Calculations on an isolated Li⁰–Pt⁰ atom pair (lowest-lying state found, central collision (b = 0), energy in the centre-of-mass frame) with scalar-relativistic ωB97M-V (remark: not checked against measurements) yield a closest-approach distance at 300 eV of 0.539 Å, a closest-approach distance at 1000 eV of 0.3553 Å and a closest-approach distance at 3000 eV of 0.2226 Å.